First-principles data

[r²SCAN] alpha-Ta, tantalum-vacancy-assisted migration of tantalum-site niobium, path: the lowest for long-range travel (remark: a rival form or path lies close; the same calculation in PBEsol missed its lab check): activation volume for migration (positive when the barrier increases with pressure) = 0.5 Å3, rate of change of the diffusion barrier with equibiaxial tensile strain in the (110) plane, lowest value over orientations = -47 meV/%, strain derivative of the migration barrier for biaxial strain in the (110) plane (tensile positive), maximum over orientations = 34 meV/%, min. dE_m/dε over orientations (uniaxial stress ∥ [100], tensile ε > 0) = -2 meV/%, highest change in migration barrier per unit tensile strain over all orientations, uniaxial stress along [100] = 0 meV/%
[ωB97M-V//r2SCAN+rVV10] hydroxylated HfO2 (monoclinic) (-111), 2.3 terminal + 2.3 bridging OH/nm^2, reaction Cr(CO)6 → Cr(CO)5* + CO (neutral ligand's displacement), in-plane supercell area 1.31 nm² (remark: not checked against measurements): reaction energy ΔE, separated reactants → separated products = -0.04 eV, E(adsorbed products) − E(separated reactants), before desorption = -0.63 eV, energy of desorption of the gaseous product = 0.59 eV
[HSE] Al_Ga-F complex near the a-Al2O3/a-InGaZnO4 interface, in the amorphous InGaZnO4, 0.4 Å away from interface 1 (remark: one site in one model; includes a wider rearrangement of the stack; not checked against measurements): binding energy (positive if bound) relative to interstitial F 6.3 Å into the amorphous InGaZnO4, Fermi level at the VBM of amorphous InGaZnO4 = 5.24 eV, EB, positive when bound, relative to interstitial F 6.3 Å deep in amorphous InGaZnO4, EF at the centre of the amorphous InGaZnO4 gap = 1.31 eV
[HSE06 on r2SCAN geometries] amorphous indium gallium zinc oxide with an atomic ratio of In:Ga:Zn = 10:1:1, In atom (with a share of the trapped electrons; neighbours O at 2.09, 2.19 and 2.26 Å; nearest metal Ga at 2.71 Å; 2.02 Å from the defect) at an O vacancy holding one H (charge -1; as H on metal; the missing O was bonded to 4 In; nearest metals In at 2.0 Å, In at 2.5 Å, In at 2.5 Å, Ga at 2.7 Å and In at 3.2 Å) (remark: such values missed their lab check, which had only other elements; a learned potential made the glass; it may ionize in a larger cell; metals trap two of the electrons, and in HSE06 such forms are almost never as stable as charge +1; includes a lasting rearrangement of the glass): ¹¹⁵In C_Q = -333 MHz, EFG tensor asymmetry = 0.62
[r²SCAN] amorphous In-Ga-Zn oxide (In:Ga:Zn = 3:1:2), Zn atom (bonded to 4 O; 3.90 Å from the defect) at interstitial H (charge +1; as a hydroxyl; nearest metals In at 2.4 Å, In at 2.4 Å, Ga at 2.4 Å, Zn at 2.6 Å and Zn at 3.2 Å) (remark: such values missed their lab check; a learned potential made the glass): electric quadrupole interaction constant C_Q(⁶⁷Zn) = 19.0 MHz, EFG tensor asymmetry = 0.63
[HSE] a regular As-As bond near the interface of Al2O3 on As-terminated In0.5Ga0.5As(001), 1.2 Å into the In0.5Ga0.5As from interface 1, the upper As-terminated (001) face of In0.5Ga0.5As against Al2O3, at a site bonded to 1 As + 1 Ga + 1 In (remark: one site in one model): shortest distance across the site, As-As (charge state 0) = 2.52 Å
[HSE] vacant oxygen site near the boundary between the Al2O3 overlayer and arsenic-terminated GaAs(001), interface 1 (upper GaAs(001), As-terminated, against Al2O3) + 2.2 Å into a-Al2O3, site with 4 bonded Al (remark: one site in one model; shallow levels aren't counted; a nearby site is lower; a lower state of another sort isn't counted; includes a wider rearrangement of the stack; a lower structure may be missing): preferred charge state in the p-type limit (Fermi level at the GaAs VBM) = 2 e, equilibrium charge state with EF at the conduction band edge of GaAs = 0.00 e
[r2SCAN-D4/SMD//B3LYP-D4] the aqueous cleavage of the Si-Si bond of SiF3-Si(SiH3)(GeH3)2 (a cluster model of SiGe) by F⁻, 3 further explicit waters, etchant at 1 mol/L, an alternative to the lowest path found, associative path (remark: this method missed its lab check; rough, as a constrained structure stands in for a saddle): ΔG‡ at 25 °C (maximum rise in G from the reactants or any prior minimum) = 43.1 kJ/mol
[PBEsol on r2SCAN geometries] Pd on Zr's site in amorphous Ru50Zr50, mean over sites (remark: not checked against measurements; a learned potential made the glass; only 1 site gave a value; sites were chosen for an easy hop of the host's atom): Eb(solute–V_Zr), neighbouring pair, positive for attraction = 0.04 eV
[DD-PBE0 on HSE06 geometries] MgO (Fm-3m), B on Mg's site next to Ti on Mg's site, charge +2, spin 1/2, about C1 symmetry, nucleus: O with 5 Mg at 2.09 to 2.16 Å and 1 Ti at 2.10 Å, 2.1 Å from the atom with the most spin: isotropic hyperfine interaction with the oxygen-17 nucleus = 0.63 MHz, uniaxial hyperfine constant b of the oxygen-17 nucleus (A∥ = a + 2b) = -3.57 MHz, eQV_zz/h at the ¹⁷O nucleus = 0.49 MHz, Voronoi atomic spin population ρ = 0.025 electrons
[GGA-PBEsol] Na-Al co-doped wurtzite ZnO with 25% Na and 25% Al on the cation sites, σ = 0, Zn24Na12Al12O48 SQS (one configuration), homogeneous P reversal, wurtzite → h-BN-like → inverted wurtzite (remark: the same calculation in r2SCAN+rVV10 missed its lab check; real films switch at far lower fields): intrinsic coercive field from the maximum slope of the switching path, forward = 15.3 MV/cm, theoretical intrinsic coercivity from the steepest slope of the polarization-reversal path, backward = 16.2 MV/cm
[r2SCAN on HSE06 geometries] rutile TiO2 (P42/mnm), Ag on Ti's site, charge -2, spin 1/2, about C2h symmetry, nucleus: Ti with 6 O at 1.87 to 2.05 Å, 3.49 Å from the atom with the most spin, mean of 2 alike (remark: hardly checked against measurements for such a metal; in a test radical the isotropic part was over 25% off the all-electron value): A_iso(⁴⁷Ti) = -0.40 MHz, ⁴⁷Ti anisotropic hyperfine coupling b (A∥ = a + 2b) = -0.46 MHz
[HSE] SiO2 on 4H-SiC(11-20), Si atom (bonded to 2 O at 1.60 to 1.90 Å, 1 C at 1.90 Å and 1 Si at 2.44 Å; 1.6 Å from the defect's centre; 0.6 Å into the amorphous SiO2 from the interface) at an O vacancy with added H (charge +1; 0.7 Å into the amorphous SiO2 from the interface) in a stack (remark: one small model of the interface; the passivant doesn't stay bonded at the defect): silicon partial atomic charge (IAO scheme, ground state) = 1.16 e
[PBE0-D3(BJ)//ωB97X-D3(BJ)] pre-reaction complex of the gas-phase protolysis Ga(CH3)3 + CH3CH2OH → Ga(CH3CH2O)(CH3)2 + CH4, singlet state (remark: not checked against measurements): relative enthalpy at 298 K (vs. separated reactants) = -49.4 kJ/mol
[r2SCAN+rVV10//rev-vdW-DF2] the reaction Ir(hfac)(CO)2* → Ir(CF3C(O)CC(CF3)O)(CO)2* + H* on Ir(211) precovered with 2.2 Si per nm², 1.82 nm² cell, hfac: hexafluoroacetylacetonate (remark: the same calculation in rev-vdW-DF2 missed its lab check on clean surfaces' barriers; it binds differently on the clean surface): ETS(covered) − ETS(clean), both relative to the gas phase = -0.14 eV
[r2SCAN ΔSCF] amorphous In-Ga-Zn oxide (In:Ga:Zn = 5:1:3), O atom (neighbours Zn at 1.98 Å (which has 4 O), In at 2.19 Å (5 O), In at 2.30 Å (4 O), In at 2.34 Å (6 O); 3.65 Å from the defect) at an O vacancy (charge 0; the missing O was bonded to 2 In and 2 Zn; nearest metals Zn at 1.5 Å, In at 1.9 Å, In at 2.0 Å, Zn at 2.9 Å and Zn at 3.5 Å) (remark: not checked against measurements; a learned potential made the glass; the structure isn't a minimum in HSE06): O 1s XPS binding energy shift vs. the mean over O atoms in the defect-free film = -0.23 eV
[r2SCAN+rVV10] hydroxylated α-cristobalite SiO2(101) (single silanols, 4.9 OH/nm²), band of the O-H stretch of weakly hydrogen-bonded OH bonded to Si (2 modes per cell) at the reacting site before the step O-MoCl4* + BEt3 → O-MoEtCl3* + BEt2Cl (earlier: MoCl5 binds at O-H and loses Cl as HCl), 1.6 nm² per periodic cell (remark: such values missed their lab check in r2SCAN+rVV10): intensity-weighted mean harmonic frequency = 3678 cm-1, harmonic band position after H → D exchange = 2679 cm-1
[r2SCAN+rVV10] single Sr atom on suspended h-BN monolayer with a tetravacancy centred on one N whose 6 edge atoms are each terminated by one H (remark: this method missed its lab check): adsorption energy at the most stable site, relative to the isolated atom (positive = bound) = 0.33 eV, saddle-point energy for permeation relative to the free atom = 1.11 eV, lowest-energy-site energy with respect to bulk strontium = 1.64 eV, ETS for penetration vs. bulk Sr = 3.09 eV, lowest-energy-site energy with respect to an adatom on the pristine monolayer = -0.11 eV, energy at the top of the pass-through path measured from the adatom state on the pristine monolayer = 1.33 eV
[harmonic transition-state theory on optB88-vdW//rev-vdW-DF2] the reaction Si3H8* → SiH3SiH2SiH2* + H* on Ni/Si-terminated NiSi(111) precovered with 1.9 (Cp) per nm², 1.54 nm² cell (remark: the same calculation in rev-vdW-DF2 missed its lab check on clean surfaces' barriers; getting through the layer probably has a higher barrier): decadic logarithm of the forward rate coefficient in s⁻¹ at 200 °C = 9.1, decadic logarithm of the forward rate coefficient in s⁻¹ at 300 °C = 9.5, decadic logarithm of the forward rate coefficient in s⁻¹ at 400 °C = 9.8, log₁₀(k_−1/s⁻¹), reverse step, per site with θ = 1 for each reacting adsorbate, T = 300 °C = -0.9, log10 of the reactive sticking coefficient at 300 °C, neglecting site blocking by the layer = -0.7
[r2SCAN+rVV10] amorphous SiBCN network in which 8% of the atoms are hydrogen (simulation cell Si28B24N54C8H10), one Xe atom, static geometry at the minimum-energy site of one simulation cell, centre 2.68 Å from the closest atom of the guest-free glass, closest contact Xe···H = 2.74 Å (remark: the glass is a bond-switching model; bonds of the glass change; counted from a lower form of the glass): highest harmonic frequency of the guest (host atoms fixed) = 120 cm-1, 2nd highest harmonic normal-mode frequency of the gas species with the glass network fixed = 90 cm-1, 3rd highest guest harmonic frequency in the frozen-host approximation = 50 cm-1
[r2SCAN+rVV10] bare (110)-oriented Mo, band of the skeletal bend at N bonded to two C and two Mo (mixed with the Mo-N stretch of N bonded to two C and two Mo; the lower in wavenumber of 2 such; one mode per cell) at the reacting site after the step NMe2* → MeN=CH2* + H* (earlier: NMe2 is adsorbed alone), 1.1 nm² per periodic cell (remark: not checked against measurements; the product may have lower forms): IIR per cell (E ⊥ surface) = 0.4 km/mol
[PBEsol on HSE06 geometries] 4H-SiC (P63mc), vanadium incorporated on the silicon sublattice paired with arsenic incorporated on the silicon sublattice, 4H polytype, charge +1, spin 1/2, on the hexagonal site of Si and the quasi-cubic site of Si, about Cs symmetry, nucleus: Si with 4 C at 1.86 to 1.89 Å, 3.11 Å from the atom with the most spin, mean of 2 alike: Voronoi atomic spin population ρ = 0.011 electrons
[r²SCAN] Al5Y3O12 garnet, gold incorporated on the aluminum sublattice, 24d site, 4-fold O coordination, mean distance 1.77 Å: QTAIM charge of the Au atom with the defect in the +3 charge state = 1.49 e, QTAIM charge of the Au atom with the defect in the +2 charge state = 1.33 e, QTAIM charge of the Au atom with the defect in the +1 charge state = 1.23 e, QTAIM charge of the Au atom with the defect in the 0 charge state = 1.11 e, QTAIM charge of the Au atom with the defect in the -1 charge state = 0.73 e, QTAIM charge of the Au atom with the defect in the -2 charge state = 0.36 e
[HSE06-D3(BJ)//r2SCAN+rVV10] hydrogen-terminated germanium (111) with one Ge-H bond per top-layer atom, etch step (*Ge)SiH2(OH) → *GeH + SiH(OH)(g) (SiH(OH) leaving), A_cell = 1.25 nm² (remark: its k-points omit Γ, so the gap may be too wide): computed energy gap Eg of the thin slab with its surface states prior to the reaction = 1.82 eV, HOMO level of the slab before the etch step (E_vac = 0) = -5.02 eV, lowest unoccupied level of the slab relative to the vacuum level before reaction = -3.21 eV, computed thin-slab E_gap incl. surface states after reaction and desorption of any volatile product = 1.82 eV, highest occupied orbital energy ε_HOMO of the slab relative to E_vac (post-step, any volatile product removed) = -4.87 eV, lowest unoccupied energy level of the slab relative to vacuum after the reaction step and removal of any gaseous product = -3.06 eV
[HSE06+D3(BJ)] interstitial H near the interface of amorphous HfO2 on monolayer MoS2, 0.5 Å into the amorphous HfO2 from interface 2, bonded to 1 O at charge +1, bonded to 1 S at charge -1 (remark: one site in one model): net spin magnetic moment in charge state +1 = 0.00 μ_B, shortest bond length of the H atom, to O, charge state +1 = 0.961 Å, Q(H) from IAO analysis, charge state +1 = 0.36 e
[r2SCAN+rVV10] x = 1.5 composition of a-SiOₓ modeled by Si44O66, reaction Si-O + NH3 → Si-NH2 + H-O of one molecule with one Si-O bond, a single typical 1.63 Å bond between the attacked Si (bound to 4 O) and the leaving O (bound to 2 Si, bond angle 156°) (remark: this method missed its lab check on reaction energies; the glass is a bond-switching model): energy change on reaction, starting from the free gas and the gas-free glass (negative when favoured) = 0.97 eV
[optB88-vdW//rev-vdW-DF2] Rh(CH2CHCH2)3 adsorbed on Rh(111) already carrying 3.8 I adatoms per square nanometre, slab cell with a surface area of 1.57 nm² (remark: the same calculation in rev-vdW-DF2 missed its lab check on clean surfaces): chemisorption or physisorption energy (negative if bound) = -1.24 eV
[B3LYP-D4/C-PCM with no outer waters] [Cu(C10H8N2)(H2O)4]2+ (solvent: water), octahedral, doublet, ligand bound by 2 ring N; ligand, in any protonation state: 2,2′-bipyridine: Cu–N(ring) distance = 2.006 Å, shortest copper–water bond length = 2.055 Å, d_max(Cu–OH2) = 2.383 Å
[optB88-vdW//rev-vdW-DF2] reaction Zr(N(CH3)2)* + H* → Zr* + HN(CH3)2* on Al-terminated D023-ZrAl3(110) (remark: this method puts whole depositions too far uphill): reaction energy at infinite separation of the adsorbed species = 0.66 eV
[r2SCAN on HSE06 geometries] wurtzite AlN, aluminum-site vacancy paired with silicon incorporated on the aluminum sublattice, charge -1, spin 1/2, about C1 symmetry, nucleus: N with 3 Al at 1.87 to 1.88 Å, with the most spin: ¹⁴N nuclear quadrupole coupling constant = 5.09 MHz, Voronoi atomic spin population ρ = 0.770 electrons
[vdW-DF2] MeOH adsorbed on TiN(111), with a full layer of F in the places of the next N, intact molecule, surface coverage 1.08 nm^-2 (remark: not checked against measurements; an idealized termination): E_slab+ads − E_slab − E_ads,free = -0.22 eV
[r²SCAN] zinc-blende InP (F-43m), C on P's site next to S on P's site, charge 0 (remark: such values missed their lab check, which had only other elements; one k-point can split like atoms by about 0.3 eV): average change in phosphorus 2p binding energy from its perfect-crystal value for 2 atoms 5.4 Å from the defect center (initial-state approximation) = -0.11 eV, initial-state shift in P 2p core-electron binding energy (ΔCEBE) from its perfect-crystal value, for a single atom 6.2 Å from the defect center = -0.11 eV, initial-state shift in P 2p core-electron binding energy (ΔCEBE) from its perfect-crystal value, for a single atom 6.3 Å from the defect center = 0.12 eV